DFT results

AgInGeO4 in I-4 by DFT-PBEsol => theoretical minimum direct energy gap 0.693 eV